Simulation summary

formula & symmetry & theory & result \\
\hline
Ba8Au3Zn & R-3m & r2SCAN+rVV10 & 11 component of the elastic stiffness tensor in Voigt notation 21.9 GPa; 12 component of the elastic stiffness tensor in Voigt notation 9.7 GPa; 13 component of the elastic stiffness tensor in Voigt notation 8.0 GPa; 33 component of the elastic stiffness tensor in Voigt notation 13.6 GPa; 44 component of the elastic stiffness tensor in Voigt notation 5.1 GPa; 14 component of the elastic stiffness tensor in Voigt notation 1.1 GPa \\
Ga$_4$MnZnSe$_8$ & P-4, No. 81 & r2SCAN+rVV10 & 11 component of the elastic stiffness tensor in Voigt notation 63.8 GPa; 12 component of the elastic stiffness tensor in Voigt notation 30.3 GPa; 13 component of the elastic stiffness tensor in Voigt notation 36.5 GPa; 33 component of the elastic stiffness tensor in Voigt notation 68.1 GPa; 44 component of the elastic stiffness tensor in Voigt notation 36.2 GPa; 66 component of the elastic stiffness tensor in Voigt notation 32.7 GPa \\
C13H18Cl2FeN4O & P1 & r2SCAN+rVV10 & 45 component of the elastic stiffness tensor in Voigt notation -2.2 GPa; 46 component of the elastic stiffness tensor in Voigt notation -1.5 GPa; 56 component of the elastic stiffness tensor in Voigt notation -1.5 GPa \\
RuYB$_4$ & Pbam, No. 55 & r2SCAN & 44 component of the elastic stiffness tensor in Voigt notation 174 GPa; 55 component of the elastic stiffness tensor in Voigt notation 182 GPa; 66 component of the elastic stiffness tensor in Voigt notation 225 GPa \\